First-principles data

Calculations on the gas-phase oxidative addition RhH(CO)3 + PH3 → RhH2(PH2)(CO)3 with PW6B95-D3(BJ)//ωB97X-D3(BJ) (remark: the same calculation in ωB97M-V missed its lab check on transition metals' reaction enthalpies) yield a reaction enthalpy at 298 K of -5.0 kJ/mol.
With ωB97M-V//ωB97X-D3(BJ), we obtain for the gas-phase ligand-exchange reaction GeH(CH<sub>2</sub>CH<sub>3</sub>)<sub>3</sub> + Zn(C<sub>2</sub>H<sub>5</sub>)<sub>2</sub> → Ge(CH<sub>2</sub>CH<sub>3</sub>)<sub>4</sub> + ZnH(C<sub>2</sub>H<sub>5</sub>) (remark: not checked against measurements) a reaction enthalpy at 298 K of -19.5 kJ/mol, a Gibbs energy of reaction at 100 °C and 1 bar of -12.6 kJ/mol, a Gibbs energy of reaction at 200 °C and 1 bar of -11.1 kJ/mol, a Gibbs energy of reaction at 300 °C and 1 bar of -9.7 kJ/mol and a Gibbs energy of reaction at 400 °C and 1 bar of -8.4 kJ/mol.
Calculations on the protonolysis reaction Ti(CH<sub>3</sub>)Cl<sub>3</sub> + HN(CH<sub>3</sub>)<sub>2</sub> → Ti(N(CH<sub>3</sub>)<sub>2</sub>)Cl<sub>3</sub> + CH<sub>4</sub> in the gas phase with ωB97M-V//ωB97X-D3(BJ) (remark: this method missed its lab check on transition metals' reaction enthalpies) yield a reaction enthalpy at 298 K of -123.7 kJ/mol, a Gibbs energy of reaction at 100 °C and 1 bar of -113.6 kJ/mol, a Gibbs energy of reaction at 200 °C and 1 bar of -110.3 kJ/mol, a Gibbs energy of reaction at 300 °C and 1 bar of -106.7 kJ/mol and a Gibbs energy of reaction at 400 °C and 1 bar of -103.1 kJ/mol.
Calculations on the gas-phase proton-transfer reaction WBr5 + PH3 → W(PH2)Br4 + HBr with PBE0-D3(BJ)//ωB97X-D3(BJ) (remark: the same calculation in ωB97M-V missed its lab check on transition metals' reaction enthalpies; strong spin-orbit coupling is left out) yield a reaction enthalpy at 298 K of 26.4 kJ/mol.
Calculations on the gas-phase abstraction Si(CH3)3(N(CH3)2) + Br → Si(CH2)(CH3)2(N(CH3)2) + HBr with r2SCAN-D4//ωB97X-D3(BJ) yield a reaction enthalpy at 298 K of 38.3 kJ/mol.
Calculations on gas-phase abstraction from Si(CH<sub>3</sub>)<sub>4</sub> by CF<sub>3</sub> to form Si(CH<sub>2</sub>)(CH<sub>3</sub>)<sub>3</sub> and CHF<sub>3</sub> with ωB97M-V//ωB97X-D3(BJ) yield a reaction enthalpy at 298 K of -20.3 kJ/mol, a Gibbs energy of reaction at 100 °C and 1 bar of -30.4 kJ/mol, a Gibbs energy of reaction at 200 °C and 1 bar of -32.8 kJ/mol, a Gibbs energy of reaction at 300 °C and 1 bar of -35.1 kJ/mol and a Gibbs energy of reaction at 400 °C and 1 bar of -37.4 kJ/mol.
Calculations on the gas-phase ligand exchange MoO2(CH3)Cl + Al(CH3)3 → MoO2(CH3)2 + Al(CH3)2Cl with r2SCAN-D4//ωB97X-D3(BJ) (remark: not checked against measurements) yield a reaction enthalpy at 298 K of -29.6 kJ/mol.
Calculations on the abstraction Hf(CH<sub>3</sub>O)<sub>4</sub>(g) + O(g) → Hf(CH<sub>3</sub>O)<sub>3</sub>(HCHO)(g) + OH(g) with PW6B95-D3(BJ)//ωB97X-D3(BJ) (remark: the same calculation in ωB97M-V missed its lab check on transition metals' reaction enthalpies) yield a reaction enthalpy at 298 K of -38.5 kJ/mol.
Calculations on the protonolysis reaction ZrCl<sub>4</sub>(g) + PH<sub>3</sub>(g) → Zr(PH<sub>2</sub>)Cl<sub>3</sub>(g) + HCl(g) with ωB97M-V//ωB97X-D3(BJ) (remark: this method missed its lab check on transition metals' reaction enthalpies) yield a reaction enthalpy at 298 K of 142.4 kJ/mol, a Gibbs energy of reaction at 100 °C and 1 bar of 134.4 kJ/mol, a Gibbs energy of reaction at 200 °C and 1 bar of 132.1 kJ/mol, a Gibbs energy of reaction at 300 °C and 1 bar of 129.7 kJ/mol and a Gibbs energy of reaction at 400 °C and 1 bar of 127.1 kJ/mol.
With ωB97M-V//ωB97X-D3(BJ), we obtain for the protonolysis reaction BCl<sub>3</sub>(g) + CH<sub>3</sub>CH<sub>2</sub>OH(g) → BCl<sub>2</sub>OCH<sub>2</sub>CH<sub>3</sub>(g) + HCl(g) a reaction enthalpy at 298 K of -71.0 kJ/mol, a Gibbs energy of reaction at 100 °C and 1 bar of -66.1 kJ/mol, a Gibbs energy of reaction at 200 °C and 1 bar of -64.4 kJ/mol, a Gibbs energy of reaction at 300 °C and 1 bar of -62.7 kJ/mol and a Gibbs energy of reaction at 400 °C and 1 bar of -61.1 kJ/mol.
Calculations on the protonolysis reaction Al(CH<sub>3</sub>)(OH)Cl(g) + H<sub>2</sub>O(g) → Al(OH)<sub>2</sub>Cl(g) + CH<sub>4</sub>(g) with PW6B95-D3(BJ)//ωB97X-D3(BJ) yield a reaction enthalpy at 298 K of -125.4 kJ/mol.
Calculations on the gas-phase protolysis Rh(EtCp)(chd) + HI → Rh(chd)I + EtCpH (EtCpH: 1-ethylcyclopentadiene, chd: 1,3-cyclohexadiene) with PW6B95-D3(BJ)//ωB97X-D3(BJ) (remark: the same calculation in ωB97M-V missed its lab check on transition metals' reaction enthalpies) yield a reaction enthalpy at 298 K of 57.8 kJ/mol.
With ωB97M-V//ωB97X-D3(BJ), we obtain for the gas-phase reaction between SiH(CH<sub>3</sub>)<sub>3</sub> and SiCl<sub>2</sub> yielding the insertion product CH<sub>3</sub>Si(CH<sub>3</sub>)<sub>2</sub>SiHCl<sub>2</sub> a reaction enthalpy at 298 K of -131.9 kJ/mol, a Gibbs energy of reaction at 100 °C and 1 bar of -71.6 kJ/mol, a Gibbs energy of reaction at 200 °C and 1 bar of -54.6 kJ/mol, a Gibbs energy of reaction at 300 °C and 1 bar of -37.6 kJ/mol and a Gibbs energy of reaction at 400 °C and 1 bar of -20.7 kJ/mol.
With ωB97M-V//ωB97X-D3(BJ), we obtain for the gas-phase ligand exchange ScCp2Cl + Si2H6 → ScHCp2 + SiH3SiH2Cl (remark: not checked against measurements) a reaction enthalpy at 298 K of 127.3 kJ/mol, a Gibbs energy of reaction at 100 °C and 1 bar of 122.3 kJ/mol, a Gibbs energy of reaction at 200 °C and 1 bar of 121.0 kJ/mol, a Gibbs energy of reaction at 300 °C and 1 bar of 119.6 kJ/mol and a Gibbs energy of reaction at 400 °C and 1 bar of 118.1 kJ/mol.
With PBE0-D3(BJ), we obtain for the gas-phase reaction CH3CH2N(CH3)CH3 → CH3CH2NCH3 + CH3 (remark: not checked against measurements) a reaction enthalpy at 298 K of 311.1 kJ/mol and a reaction entropy at 298 K and 1 bar of 176 J/(mol K).
Calculations on the gas-phase ligand-exchange reaction SiBr<sub>3</sub>CH<sub>3</sub> + Al(CH<sub>3</sub>)<sub>3</sub> → SiBr<sub>2</sub>(CH<sub>3</sub>)<sub>2</sub> + Al(CH<sub>3</sub>)<sub>2</sub>Br with CCSD(T)//ωB97X-D3(BJ) (remark: not checked against measurements) yield a reaction enthalpy at 298 K of -97.4 kJ/mol.
With PW6B95-D3(BJ)//ωB97X-D3(BJ), we obtain for the gas-phase ligand exchange SiH(CH3)3 + Si(CH3)3(N(CH3)2) → SiH(CH3)2(N(CH3)2) + Si(CH3)4 (remark: not checked against measurements) a reaction enthalpy at 298 K of 0.7 kJ/mol.
Calculations on the gas-phase oxidative addition Pt(acac)2 + N2H4 → Pt(acac)2(NH2)2 (acac: acetylacetonate) with PW6B95-D3(BJ)//ωB97X-D3(BJ) (remark: the same calculation in ωB97M-V missed its lab check on transition metals' reaction enthalpies) yield a reaction enthalpy at 298 K of -1.2 kJ/mol.
With r2SCAN-D4//ωB97X-D3(BJ), we obtain for the gas-phase protolysis Ga(OH)F2 + H2O → Ga(OH)2F + HF a reaction enthalpy at 298 K of 21.3 kJ/mol.
Calculations on the gas-phase reaction Ru(cyclo[CHCHCHCHN])(EtCp) + Si(NH2)4 → Ru(cyclo[CHCHCHCHN])(NHSi(NH2)3) + EtCpH (second reactant: a molecular model of an amino group; surface modeled: silicon nitride; EtCpH: 1-ethylcyclopentadiene) with r2SCAN-D4//ωB97X-D3(BJ) (remark: not checked against measurements; the new group bends back onto the metal, which a surface may not allow) yield a reaction enthalpy at 298 K of 187.8 kJ/mol.
With PW6B95-D3(BJ)//ωB97X-D3(BJ), we obtain for the protonolysis reaction PtClF(CO)<sub>2</sub>(g) + HF(g) → PtF<sub>2</sub>(CO)<sub>2</sub>(g) + HCl(g) (remark: the same calculation in ωB97M-V missed its lab check on transition metals' reaction enthalpies) a reaction enthalpy at 298 K of 64.0 kJ/mol.
With ωB97M-V//ωB97X-D3(BJ), we obtain for the gas-phase protolysis Ti(NH2)2F2 + NH3 → Ti(NH2)3F + HF (remark: this method missed its lab check on transition metals' reaction enthalpies) a reaction enthalpy at 298 K of 104.0 kJ/mol, a Gibbs energy of reaction at 100 °C and 1 bar of 108.3 kJ/mol, a Gibbs energy of reaction at 200 °C and 1 bar of 108.9 kJ/mol, a Gibbs energy of reaction at 300 °C and 1 bar of 109.2 kJ/mol and a Gibbs energy of reaction at 400 °C and 1 bar of 109.3 kJ/mol.
With PBE0-D3(BJ)//ωB97X-D3(BJ), we obtain for the gas-phase abstraction SiH(N(CH3)2)3 + Br → Si(N(CH3)2)3 + HBr a reaction enthalpy at 298 K of 17.1 kJ/mol.
With ωB97M-V//ωB97X-D3(BJ), we obtain for the protonolysis reaction IrF<sub>5</sub>I(g) + HI(g) → IrF<sub>4</sub>I<sub>2</sub>(g) + HF(g) (remark: this method missed its lab check on transition metals' reaction enthalpies; a species has a lower, rearranged form; strong spin-orbit coupling is left out) a reaction enthalpy at 298 K of -95.8 kJ/mol, a Gibbs energy of reaction at 100 °C and 1 bar of -93.9 kJ/mol, a Gibbs energy of reaction at 200 °C and 1 bar of -92.6 kJ/mol, a Gibbs energy of reaction at 300 °C and 1 bar of -91.3 kJ/mol and a Gibbs energy of reaction at 400 °C and 1 bar of -89.8 kJ/mol.